KYIn2I2Cl4 [P1, triclinic] by r2SCAN (remark: doubtful: the cell and its end members may not have kept one structure) => E_mix (ref. KYIn2Cl6 and KYIn2I6, both R3) -1.149 meV/atom